Calculated properties

| Crystal | Space group | Case | Functional | Result |
|---|---|---|---|---|
| Au2SbSe | R-3m | - | hybrid DFT (HSE06) | DOS near E_F (about ±0.2 eV) 0.354 states/eV per atom; mean Fermi velocity ⟨v_F⟩ 8.786 10⁵ m/s |
| Ca₃LaSe₄ | No. 65 | uniaxial strain ε = -2.25% along [010] | vdW-DF-cx | DOS near E_F (about ±0.2 eV) 0.276 states/eV per atom |
| WGe₂ | No. 139 | (001) in-plane biaxial strain of +3.6% | hybrid DFT (HSE06) | DOS near E_F (about ±0.2 eV) 0.084 states/eV per atom; E(ε) − E(0) 50.16 meV/atom; mean in-plane stress σ_∥ (positive = tensile) 14.01 GPa |
| Zr2S3 | C2/m | - | AM05 | DOS near E_F (about ±0.2 eV) 0.480 states/eV per atom |
| Mg₃Pt₂Sn₂ | No. 166 | - | DFT (PBEsol) | DOS near E_F (about ±0.2 eV) 0.275 states/eV per atom; elastic constant C11 152.4 GPa; elastic constant C12 133.7 GPa; elastic constant C13 53.15 GPa; elastic constant C33 114.0 GPa; elastic constant C44 20.19 GPa |
| NbPtSe₂Te₂ | - | 2D form | DFT (PBEsol) | DOS near E_F (about ±0.2 eV) 0.603 states/eV per atom |
| Nb₇Cu | No. 139 | - | DFT (PBEsol) | DOS near E_F (about ±0.2 eV) 1.028 states/eV per atom |
| Pt₂Al₃ | No. 194 | under an applied pressure of 6 GPa | DFT (r2SCAN) | DOS near E_F (about ±0.2 eV) 0.376 states/eV per atom |
| Ga₃PBi₂ | No. 123 | with the lattice vectors of In₃PBi₂ | DFT (PBEsol) | DOS near E_F (about ±0.2 eV) 0.518 states/eV per atom |
| Ti₃Ru₄ | No. 139 | with the lattice vectors of Ti₃Cu₄ | DFT (r2SCAN) | DOS near E_F (about ±0.2 eV) 0.862 states/eV per atom |
| ordered Fe₃Sn₀.₅Si₀.₅ | No. 123 | uniaxial strain ε = +1.2% along [110] | DFT (r2SCAN) | DOS near E_F (about ±0.2 eV) 0.689 states/eV per atom; DOS spin polarization near E_F -46.26 %; maximum site-projected spin moment 2.730 Bohr magnetons |
| Ni3Cu2Al | C2/m | - | DFT (r2SCAN) | DOS near E_F (about ±0.2 eV) 0.438 states/eV per atom |